r²SCAN run on Mg₃Ge₉B₃₆C [R3m, rhombohedral] finished: static dielectric constant ε0 = 18.2
r²SCAN run on zinc tin nitride [P3m1, trigonal], temperature: 300 finished: lattice contribution to the c-axis thermal conductivity at 300 K from Boltzmann transport theory at the r2SCAN level = 8.18 W/mK
r²SCAN run on SnGa₂MgN₄ [Pc, monoclinic] finished: crystallographic density Dx = 5.60 g/cm3, energy relative to the most stable decomposition products = 14 meV/atom, cohesive energy per atom = 4.29 eV/atom
HSE run on ordered Mg₀.₂₅Zn₀.₇₅Se [I-42m, tetragonal] finished: a-axis lattice thermal conductivity at 300 K (BTE, HSE06) = 12.92 W/mK, κ_lat along the b axis at 300 K from the phonon Boltzmann equation in HSE06 = 12.92 W/mK, c-axis lattice thermal conductivity at 300 K from the Boltzmann transport equation with HSE06 = 12.95 W/mK, phonon mean free path at 50% cumulative lattice thermal conductivity at 300 K (BTE, HSE06) = 145.7 nm, average isotopically pure lattice thermal conductivity at 300 K (BTE, HSE06) = 13.51 W/mK, HSE06-BTE ratio of four-phonon to total scattering for heat-conducting modes at T = 300 K = 14.0 %
Boltzmann equation in r2SCAN run on Co3Sn7 [Im-3m], temperature: 300 (remark: without scattering by electrons; metallic, and in good metals electrons carry most of the heat; the lattice part leaves out scattering by electrons, so may be too high) finished: average κL (r2SCAN, 300 K) = 2.18 W/mK, smallest principal value of the lattice thermal conductivity tensor at 300 K from the Boltzmann transport equation with r²SCAN = 2.18 W/mK, lattice thermal conductivity anisotropy ratio κ_max/κ_min at 300 K (BTE, r2SCAN) = 1.00
r2SCAN with independent particles and HSE06's gap run on ordered ZnSe₀.₈S₀.₂ [R3m, rhombohedral] finished: variation of the optical absorption onset with polarisation = 0.10 eV, IPA optical dielectric constant = 5.90
r²SCAN run on Ir₂SrP₂ [P3₂21, trigonal] finished: mean atomic volume = 18.6 A^3/atom
DD-r2SCANH with spin-orbit coupling run on SnPbO₄ [I-4, tetragonal] finished: minimum direct energy gap less the fundamental gap with the dielectric-dependent hybrid DD-r²SCANH = 0.00 eV